Computed values

According to GFN1-xTB (tight binding), In2Ga5As7 (R3m) (under biaxial strain of +2% in the (0001) plane) has an energy relative to the unstrained structure of 6.289 meV per atom and a mean in-plane stress (negative in compression) of 2.022 GPa. At the MACE-MPA-0 (machine-learned potential) level, Nb3V3Sn2 (R32) (+1.6% biaxial strain in (0001), no Poisson relaxation) shows an energy relative to the unstrained structure of 7.879 meV per atom and a mean in-plane stress (negative in compression) of 4.324 GPa. At the PET-OMAD-S (machine-learned potential) level, MoP (P-6m2) (under biaxial strain of -3% in the (10-10) plane) shows an energy relative to the unstrained structure of 32.57 meV per atom and a mean in-plane stress (negative in compression) of -12.80 GPa. According to PBE, ZrSn2GeSi2N8 (Pm) (-4.5% uniaxial strain along [001], other dimensions held) has an energy relative to the unstrained structure of 14.62 meV per atom and a longitudinal stress in uniaxial tension (+) or compression (−) of -6.427 GPa. At the PET-MAD-S 1.6 (machine-learned potential) level, In3GaN4 (C2/m) (under biaxial strain of +1.6% in the (001) plane) shows an energy relative to the unstrained structure of 6.351 meV per atom and a mean in-plane stress (negative in compression) of 5.198 GPa. According to PET-OMat-S (machine-learned potential), La3AgSiS7 (P63) ([0001] axis strained uniaxially by -2.25%) has an energy relative to the unstrained structure of 3.030 meV per atom and a longitudinal stress in uniaxial tension (+) or compression (−) of -1.915 GPa. At the PET-OMat-S+D3(BJ) (machine-learned potential) level, a free-standing 2D crystal of Mg2H2O3 (ε_biax = +1.5% in plane) shows an energy relative to the unstrained structure of 3.178 meV per atom and an average in-plane stress σ2D (+ tensile, − compressive) of 2.690 N/m. At the SevenNet-0 (machine-learned potential) level, ThSbTe (P4/nmm) (under biaxial strain of +1% in the (100) plane) shows an energy relative to the unstrained structure of 1.142 meV per atom and a mean in-plane stress (negative in compression) of 0.617 GPa.